Computed values

Within HSE, Ag substituting for Ir in Y2IrSi2 (C2/m) (1 in 6) is found to have an electronic density of states near the Fermi level (within about 0.4 eV) of 0.460 states/eV per atom.
Within GGA-PBEsol, Fe_{Mn} in Al8 Mn4 Y1 (No. 139) (12.5% Fe) (remark: doubtful: the cell isn't fully relaxed) is found to have an electronic density of states near the Fermi level (within about 0.4 eV) of 0.741 states/eV per atom, a DOS spin polarization near EF of -0.76 %, a net spin magnetisation per cell of 13.23 μ_B and a largest atomic spin magnetic moment of 1.948 μ_B.
Hf_{Mg} in zinc-blende magnesium telluride (1 in 16) was studied in GGA-PBEsol (remark: doubtful: the moment doesn't fit the electron count, so bands are partly filled on this k-mesh), where its net spin magnetisation per cell equals 1.756 μ_B and its largest atomic spin magnetic moment equals 0.889 μ_B.
Cl5 Cs2 Nb1 Se1 (No. 107) was studied in GAM (remark: doubtful), where its reciprocal of the direction-averaged inverse hole effective mass equals 1.906 mₑ.
Within r2SCAN+rVV10, LuPtAs (P63/mmc) is found to have an electronic density of states near the Fermi level (within about 0.4 eV) of 0.230 states/eV per atom.
A (110) surface slab of Mo1 Ta4 W1 (about 9 Å thick, with Cr for the outermost W) was studied in r²SCAN, where its electronic density of states near the Fermi level (within about 0.2 eV) equals 0.834 states/eV per atom and its DOS spin polarization near EF equals -5.17 %.
Within r²SCAN, Se_{N} in Al6 C3 N2 (No. 166) (1 in 8) (remark: doubtful) is found to have a net spin magnetisation per cell of 0.125 μ_B and a largest atomic spin magnetic moment of 0.004 μ_B.
Neutral Pd_{Al} (13-fold site) in Al6 Pd5 (No. 12) (33-atom cell) was studied in r²SCAN, where its electronic density of states near the Fermi level (within about 0.4 eV) equals 0.332 states/eV per atom.
FeCo4Pt (P6/mmm) was studied in GGA-PBEsol, where its isotropic aggregate VS equals 2.775 km/s and its ΘD (elastic) equals 410.2 K.
Within HISS, a Ga2 Pt2 Zn1(100) slab (No. 127) (3.5 Å film) (remark: doubtful) is found to have a WF of 4.47 eV.
Within HISS, Sr_{Ba} in Al2 Ba1 Pd1 Pt1 (No. 67) (1 in 6) is found to have an electronic density of states near the Fermi level (within about 0.4 eV) of 0.458 states/eV per atom.
a Hf2 Ru1 Si2(100) slab (No. 127) (12.5 Å film) was studied in HSE, where its WF equals 4.19 eV.